HSE06@PBE gives trigonal Zn2STe (P3m1) a calculated VBM–CBM gap of 1.21 eV. When ZnS0.5Te0.5 (alloy) is measured, the band gap is 2.36 eV.
PBEsol gives monoclinic Th2As2SeS (P21/m) (external pressure of 3 GPa) a calculated VBM–CBM gap of 0.00 eV.
HSE06 gives trigonal Sc2Ge2Te5 (P-3m1) a calculated VBM–CBM gap of 1.02 eV.
HSE06@PBE gives tetragonal Zr2Rb2O5 (P4/mmm) a calculated VBM–CBM gap of 3.63 eV.
GW (G0W0@PBE) predicts that trigonal ScGaO3 (P3m1) has a calculated VBM–CBM gap of 3.21 eV.
AM05 predicts that trigonal WTaZrC3 (P-3m1) has a calculated VBM–CBM gap of 0.00 eV.
PW91 gives rhombohedral RuTiO3 (R3c) (external pressure of 5 GPa) a calculated VBM–CBM gap of 0.43 eV.
PBEsol gives tetragonal BAlP2 (P-4m2) (applied [110]–[001] shear of +1.5%) a calculated VBM–CBM gap of 0.49 eV.
LDA predicts that orthorhombic InBa2SbTe5 (Cmc21) has a calculated VBM–CBM gap of 0.51 eV.
vdW-DF-C09 predicts that rhombohedral Zn2HgO3 (R3) (+1.2% (0001) biaxial strain) has a calculated VBM–CBM gap of 0.00 eV.
LDA gives cubic NiIrSi (F-43m) a calculated VBM–CBM gap of 0.00 eV.
r2SCAN predicts that Co3NiSi8 (R-3m) (-2% biaxial strain in the (0001) plane) has a calculated VBM–CBM gap of 0.00 eV.